Simulation summary

DFT-PBEsol gives Li4Cs2AsSb (Pmm2) a bulk modulus of 18 GPa.
PET-OMat-S (machine-learned potential) predicts that PtAl4Ga (P4/mmm) has a bulk modulus of 88 GPa.
PET-OMAD-S (machine-learned potential) predicts that Ru2ZrHfP2 (P-4m2) has a bulk modulus of 158 GPa.
MACE-MPA-0 (machine-learned potential) predicts that Cu2GeS2Se (Imm2) has a bulk modulus of 63 GPa.